HfAu (Cmcm) by DFT-r2SCAN -> volume per atom 20 Å³ per atom
FeNiSn intermetallic (#216) by DFT-r2SCAN -> theoretical density 7.83 g/cm^3, formation energy with respect to competing phases 150 meV atom⁻¹, E$_{coh}$ 4.18 eV atom⁻¹, DOS(E$_F$) 0.45 per eV per atom
bismuth titanium oxide (Bi$_{12}$TiO$_{20}$) (#197), (1 1 0)-oriented surface, slab: large by the study of adsorption in HSE06 (starting from r2SCAN's structures) -> OH adsorption energy (HSE06) 1.65 eV
aluminum vanadium oxide (AlV$_3$O$_6$) (#148), (21$\bar{3}$4)-oriented surface by DFT-r2SCAN -> ionization potential 4.0 eV
Li$_2$Pt$_3$Cu$_2$ intermetallic (#72) by DFT-r2SCAN -> net spin moment 0.0 Bohr magnetons per atom
thallium gallium antimonide (TlGa$_{11}$Sb$_{12}$) (#156) by r2SCAN+rVV10 -> volume per atom 29 Å³ per atom
bismuth zirconium oxide (Bi$_2$Zr$_5$O$_{13}$) (#2) by DFT-r2SCAN -> equilibrium crystal shape (ECS) elongation 1.09, degree of flatness of the equilibrium particle shape 1.3, Wulff area fraction of the main facet family 19 %, ⟨γ⟩_Wulff 0.90 J/m², formation energy E$_f$ of 5 nm NPs -2.973 eV atom⁻¹, Wadell sphericity of the Wulff polyhedron 0.88
LaCo$_2$Al$_9$ intermetallic (#191), (10$\bar{1}$1)-oriented surface, no spin by DFT-PBEsol -> surface energy per unit area 1.4 J/m²
barium bismuth ruthenium oxide (Ba$_2$BiRuO$_6$) (#194), (10$\bar{1}$0)-oriented surface by DFT-r2SCAN -> surface energy per unit area 0.6 J/m²
yttrium scandium oxide (Y$_3$ScO$_6$) (#206) by DFT-HSE06 -> theoretical minimum direct band gap 5.37 eV
cesium potassium antimonide (CsK$_2$Sb) (#216) by HSE06+D3 -> net spin moment 0.0 Bohr magnetons per atom
AsCuSe (#62) by r2SCAN+rVV10 -> equilibrium crystal shape (ECS) elongation 1.01, degree of flatness of the equilibrium particle shape 1.06, Wulff area fraction of the main facet family 17 %, ⟨γ⟩_Wulff 0.57 J/m², formation energy E$_f$ of 5 nm NPs -0.065 eV atom⁻¹, Wadell sphericity of the Wulff polyhedron 0.96
InBO3 (R3) by DFT-r2SCAN -> heat of formation -2.3 eV atom⁻¹
ordered Li$_2$Te$_{0.75}$S$_{0.25}$ (#139) by DFT-r2SCAN -> theoretical density 3.09 g/cm^3, E$_{coh}$ 3.11 eV atom⁻¹
α-O$_8$P$_2$Sr$_3$ (#166) by DFT-r2SCAN -> heat of formation -3.2 eV atom⁻¹ [measured: formation enthalpy -985.4 kcal/mol (298 K)]
Cs2Cu4Te3S12 (R3) by r2SCAN+rVV10, with faces that a learned potential relaxed and DFT didn't -> formation energy of a 5 nm nanoparticle from MLIP-relaxed slabs (no DFT relaxation) -0.210 eV atom⁻¹